DD-RSH-CAM with spin-orbit coupling predicts that Mg9Se8I2 [R-3m] has a calculated electronic band gap of 2.70 eV.